Calculated properties

cubic diamond (C), N on a lattice site, spin-polarized, total moment 1 μB at charge state 0 and 0 μB at charge state -1 / HISS (remark: this method missed its lab check) / (1-/0) thermodynamic transition level above the valence band edge: 5.10 eV / (1-/0) thermodynamic transition level below the conduction band edge: 0.92 eV
bare Ir(111), band of the wag of CH2 bonded to two Ir (one mode per cell) at the reacting site after the step Me* → CH2* + H* (earlier: Me is adsorbed alone), 1.0 nm² cell / r²SCAN+rVV10 (remark: not checked against measurements; other bonds also changed, which the equation doesn't show; the product may have lower forms) / infrared band strength per cell for out-of-plane polarisation: 0.0 km/mol
cubic OsAl (No. 221), Y diffusing by the vacancy mechanism, on the Os sublattice, in a pair with one Os vacancy / r2SCAN / net Bader charge of the Y atom in the transition state: 1.38 e / magnetic moment of Y at the transition state: 0 Bohr magnetons / relaxation volume at the saddle point: 16.1 Å³ / d_min(Y-Al) at the TS: 2.75 Å / d_min(Y-Os) at the TS: 2.93 Å
amorphous InGaZnO_x (In/Ga/Zn molar ratio 10/1/1), 13 O atoms (those within 4 Å of the defect) at an O vacancy (charge +2; the missing O was bonded to 2 In and 1 Zn; nearest metals Zn at 2.2 Å, In at 2.3 Å, In at 2.9 Å, Ga at 3.0 Å and In at 3.6 Å) / r2SCAN (remark: not checked against measurements; a learned potential made the glass; without the cell's charged background, about 0.2 eV higher per unit of positive charge) / initial-state ⟨EB(defect) − EB(no defect)⟩ for the O 1s level of the same atoms: 0.13 eV